Calculated properties

Formula & Space group & Case & Theory & Remark & Result \\
\hline
AgGaTeSe & Cc & Ni incorporated on the Ga sublattice (NiGa) & r²SCAN+rVV10 with HSE06 band edges & - & acceptor ionization energy (0/−1) 0.48 eV; transition level ε(0/−1) measured down from the CBM 0.81 eV \\
cubic diindium trioxide & - & Ge–N defect pair (GeIn–NO) & DFT-r2SCAN & the host may rearrange around Ge_In–N_O(+5); Ge_In–N_O(+5) may not be converged & transition level ε(+5/+3) measured from the VBM -0.35 eV \\
SrZr6O2F22 & P6_3mc & F vacancy (VF), site 2a at 0 0 0.31 & DD-RSH-CAM & The perfect crystal gains by a distortion that a defect or a carrier set off in another calculation, so it is probably unstable at 0 K, and these numbers are for the undistorted form & transition level ε(+1/0) measured from the VBM 7.92 eV; donor ionization energy (+1/0) 1.34 eV; acceptor ionization energy (0/−1) 8.41 eV; transition level ε(0/−1) measured down from the CBM 0.84 eV \\
gahnite (zinc aluminate) & - & Zn vacancy (VZn) & DFT-HSE06 & - & transition level ε(−1/−2) measured from the VBM 1.66 eV; transition level ε(−1/−2) measured down from the CBM 4.33 eV \\
AgAlO2 & Pna21 & Mn on Al's site & r²SCAN with HSE06 band edges & further charges may be stable & transition level ε(+2/+1) measured from the VBM 0.65 eV; transition level ε(+2/+1) measured down from the CBM 1.74 eV; transition level ε(+1/0) measured from the VBM 1.54 eV; donor ionization energy (+1/0) 0.84 eV \\
C8H8O2 & P2_1/c & N incorporated on the O sublattice (NO), site 4e at 0.24 0.72 0.47 & DFT-HSE06 & - & acceptor ionization energy (0/−1) 2.06 eV; transition level ε(0/−1) measured down from the CBM 1.63 eV \\
InGa3N4 & P-43m & Ga vacancy & r²SCAN with HSE06 band edges & further charges may be stable & transition level ε(+3/+1) measured from the VBM 0.66 eV; transition level ε(+3/+1) measured down from the CBM 1.49 eV; acceptor ionization energy (0/−1) 1.40 eV; transition level ε(0/−1) measured down from the CBM 0.74 eV; transition level ε(−1/−2) measured from the VBM 1.85 eV; transition level ε(−1/−2) measured down from the CBM 0.30 eV \\
Lu2Ti4O11 (lutetium titanium oxide) & C2/c & interstitial H atom (H(i)) & r²SCAN with HSE06 band edges & further charges may be stable & transition level ε(+1/0) measured from the VBM 3.94 eV; donor ionization energy (+1/0) 0.87 eV \\